HfO2 in the tetragonal P42/nmc structure with Sc replacing 12.5% of the cations, charge-balanced by vacancies on 3.12% of the O sites, stress-free, one quasi-random Hf28Sc4O62 cell
functional: DFT-PBEsol
remark: not checked against measurements; the tetragonal cell is distorted, and is tetragonal only on average
mean optical permittivity: 5.09

tetragonal (P42/nmc) ZrO2 with Y on 12.5% of the cation sites, Ge on 6.25% of the cation sites and compensating vacancies on 3.12% of the O sites, stress-free, one quasi-random Zr26Y4Ge2O62 cell
functional: DFT-r2SCAN
remark: not checked against measurements; the tetragonal cell is distorted, and is tetragonal only on average
mean optical permittivity: 4.85

P42/nmc-phase HfO2 with 6.25% Si on the cation sublattice, dopants filling neighbouring cation planes one by one, the planes normal to the b axis of the polar phase, stress-free, Hf30Si2O64 cell
functional: DFT (LDA)
remark: not checked against measurements
mean optical permittivity: 5.12

polar Pca2₁ HfO2 with cation-site Nb and anion-site N fractions of 3.12% and 1.56% respectively, stress-free, one quasi-random Hf31NbO63N cell
functional: DFT-r2SCAN
remark: not checked against measurements
mean optical permittivity: 4.81

tetragonal (P42/nmc) Hf0.75Zr0.25O2 with uncompensated vacancies on 1.56% of the O sites, stress-free, one quasi-random Hf24Zr8O63 cell
functional: DFT-HSE06
remark: not checked against measurements
mean optical permittivity: 4.69

monoclinic (P21/c) HfO2 with La on 6.25% of the cation sites and F on 3.12% of the anion sites, stress-free, one quasi-random Hf30La2O62F2 cell
functional: DFT-HSE06
remark: not checked against measurements
mean optical permittivity: 4.19

tetragonal P42/nmc HfO2 with Ce substituting 12.5% of the cations, stress-free, one quasi-random Hf28Ce4O64 cell
functional: DFT-HSE06
remark: not checked against measurements; the tetragonal cell is distorted, and is tetragonal only on average
mean optical permittivity: 4.61

polar orthorhombic (Pca21) Hf0.5Zr0.5O2 with Sb on 12.5% of the cation sites and compensating vacancies on 3.12% of the O sites, stress-free, one quasi-random Hf14Zr14Sb4O62 cell
functional: DFT-HSE06
remark: not checked against measurements
mean optical permittivity: 4.70

tetragonal P42/nmc phase of ZrO2 in which lanthanum replaces 6.25% of the cations, filling consecutive cation planes normal to the polar phase's b axis one at a time, and 1.56% of the oxygen atoms are removed for charge balance, stress-free, Zr30La2O63 cell
functional: DFT-HSE06
remark: not checked against measurements; the tetragonal cell is distorted, and is tetragonal only on average
mean optical permittivity: 4.68

tetragonal (P42/nmc) Hf0.5Zr0.5O2 with Al on 6.25% of the cation sites, compensating vacancies on 1.56% of the O sites and uncompensated vacancies on 1.56% of the O sites, stress-free, one quasi-random Hf15Zr15Al2O62 cell
functional: DFT-r2SCAN
remark: not checked against measurements; the tetragonal cell is distorted, and is tetragonal only on average; the cell is held, and may deform if free
mean optical permittivity: 4.95

HfO2 in the tetragonal P42/nmc structure with Mg replacing 3.12% of the cations, charge-balanced by vacancies on 1.56% of the O sites, clamped to the polar phase's (111) plane at 0% biaxial strain, in its own lowest orientation, one quasi-random Hf31MgO63 cell
functional: DFT (LDA)
remark: not checked against measurements; the tetragonal cell is distorted, and is tetragonal only on average
mean optical permittivity: 5.09

tetragonal ZrO2 in P42/nmc with Si at 3.12% of the cation sites and uncompensated O vacancies at 3.12% of the O sites, stress-free, one quasi-random Zr31SiO62 cell
functional: DFT-r2SCAN
remark: not checked against measurements
mean optical permittivity: 5.43

tetragonal (P42/nmc) Hf0.5Zr0.5O2 with Te on 3.12% of the cation sites, stress-free, one quasi-random Zr16Hf15TeO64 cell
functional: r²SCAN+rVV10
remark: not checked against measurements
mean optical permittivity: 5.00

polar orthorhombic (Pca21) HfO2 with Sm on 12.5% of the cation sites and compensating vacancies on 3.12% of the O sites, stress-free, one quasi-random Hf28Sm4O62 cell
functional: DFT (LDA)
remark: not checked against measurements
mean optical permittivity: 5.04

polar orthorhombic ZrO2 (space group 29) with a cation-site Ge fraction of 3.12%, stress-free, one quasi-random Zr31GeO64 cell
functional: DFT-HSE06
remark: not checked against measurements
mean optical permittivity: 4.66

monoclinic (P21/c) ZrO2 with Ti on 37.5% of the cation sites, stress-free, one quasi-random Zr20Ti12O64 cell
functional: DFT-PBEsol
remark: not checked against measurements
mean optical permittivity: 6.03

polar orthorhombic (Pca21) ZrO2 with Ga on 3.12% of the cation sites and Nb on 3.12% of the cation sites, stress-free, one quasi-random Zr30GaNbO64 cell
functional: r²SCAN+rVV10
remark: not checked against measurements
mean optical permittivity: 5.09

tetragonal (P42/nmc) ZrO2 with Ti on 6.25% of the cation sites, clamped to the polar phase's (111) plane at -1% biaxial strain, in its own lowest orientation, one quasi-random Zr30Ti2O64 cell
functional: r²SCAN+rVV10
remark: not checked against measurements
mean optical permittivity: 5.15

monoclinic (P21/c) ZrO2 with Al on 18.8% of the cation sites and compensating vacancies on 4.69% of the O sites, stress-free, one quasi-random Zr26Al6O61 cell
functional: DFT-PBEsol
remark: not checked against measurements
mean optical permittivity: 4.94

tetragonal (P42/nmc) Hf0.5Zr0.5O2 with Ga on 6.25% of the cation sites and compensating vacancies on 1.56% of the O sites, clamped to the polar phase's (111) plane at -2% biaxial strain, in its own lowest orientation, one quasi-random Hf15Zr15Ga2O63 cell
functional: DFT-PBEsol
remark: not checked against measurements; the tetragonal cell is distorted, and is tetragonal only on average; the cell is held, and may deform if free
mean optical permittivity: 5.19

Sr-doped ferroelectric HfO2 (Pca21, 6.25% cation substitution, 3.12% of O sites vacant for charge compensation) with dopants filling adjacent (001) cation planes one after another, stress-free, Hf30Sr2O62 cell
functional: DFT-HSE06
remark: not checked against measurements
mean optical permittivity: 4.31

La,F-codoped monoclinic ZrO2 (P21/c) with La on 12.5% of cation sites and F on 6.25% of anion sites, stress-free, one quasi-random Zr28La4O60F4 cell
functional: DFT-PBEsol
remark: not checked against measurements
mean optical permittivity: 5.06

polar orthorhombic (Pca21) Hf0.5Zr0.5O2 with Ce on 9.38% of the cation sites, stress-free, one quasi-random Zr15Hf14Ce3O64 cell
functional: DFT-r2SCAN
remark: not checked against measurements
mean optical permittivity: 5.08

Hf0.5Zr0.5O2 in the tetragonal P42/nmc structure with Sc replacing 6.25% of the cations, charge-balanced by vacancies on 1.56% of the O sites, clamped to the polar phase's (111) plane at -3% biaxial strain, in its own lowest orientation, one quasi-random Hf15Zr15Sc2O63 cell
functional: DFT-r2SCAN
remark: not checked against measurements; the tetragonal cell is distorted, and is tetragonal only on average
mean optical permittivity: 4.71

polar orthorhombic Hf0.5Zr0.5O2 (space group 29) with a cation-site Ce fraction of 25%, stress-free, one quasi-random Hf12Zr12Ce8O64 cell
functional: DFT-HSE06
remark: not checked against measurements; the polar phase is strongly distorted
mean optical permittivity: 4.81

polar orthorhombic (Pca21) HfO2 with La on 12.5% of the cation sites, Ti on 6.25% of the cation sites and compensating vacancies on 3.12% of the O sites, stress-free, one quasi-random Hf26La4Ti2O62 cell
functional: r²SCAN+rVV10
remark: not checked against measurements; the polar phase is strongly distorted
mean optical permittivity: 4.75

(Lu, Nb) co-doped monoclinic ZrO2 (P21/c) with 6.25% Lu and 6.25% Nb on the cation sites, stress-free, one quasi-random Zr28Lu2Nb2O64 cell
functional: DFT-r2SCAN
remark: not checked against measurements
mean optical permittivity: 4.91

Hf0.5Zr0.5O2 with the monoclinic P21/c structure, La acceptors on 6.25% of the cation sublattice, O-site vacancies (1.56%) providing charge compensation, stress-free, one quasi-random Hf15Zr15La2O63 cell
functional: DFT-PBEsol
remark: not checked against measurements
mean optical permittivity: 5.11

polar orthorhombic (Pca21) ZrO2 with B on 6.25% of the cation sites and compensating vacancies on 1.56% of the O sites, stress-free, one quasi-random Zr30B2O63 cell
functional: r²SCAN+rVV10
remark: not checked against measurements
mean optical permittivity: 4.89

tetragonal (P42/nmc) ZrO2 with Ni on 3.12% of the cation sites and compensating vacancies on 1.56% of the O sites, stress-free, one quasi-random Zr31NiO63 cell
functional: DFT-HSE06
remark: not checked against measurements
mean optical permittivity: 4.71

ZrO2 with the monoclinic P21/c structure, Er acceptors on 12.5% of the cation sublattice, O-site vacancies (3.12%) providing charge compensation, stress-free, one quasi-random Zr28Er4O62 cell
functional: r²SCAN+rVV10
remark: not checked against measurements
mean optical permittivity: 4.72

tetragonal (P42/nmc) Hf0.5Zr0.5O2 with Ca on 3.12% of the cation sites and compensating vacancies on 1.56% of the O sites, clamped to the polar phase's (001) plane at -3% biaxial strain, in its own lowest orientation, one quasi-random Zr16Hf15CaO63 cell
functional: r²SCAN+rVV10
remark: not checked against measurements
mean optical permittivity: 4.88